[DFT-PBEsol] Ga4AlPAs4 [I-4m2]: E_f = -0.35 eV per atom